Calculated properties

[r²SCAN] rhombohedral InScAl3N5 [R3m], ε_[0001] = -2.4%, uniaxial: average Poisson strain = 0.563 %
[r²SCAN] tetragonal SrAuCuSi2 [I-4m2], ε_[001] = -0.8%, uniaxial: average Poisson strain = 0.276 %
[r²SCAN] CsZn4BiAs2 [P4/mmm], +2% uniaxial strain along [001]: average Poisson strain = -0.382 %
[HSE06] stannite Cu2ZnGeS4, ε_[001] = +0.8%, uniaxial: average Poisson strain = -0.285 %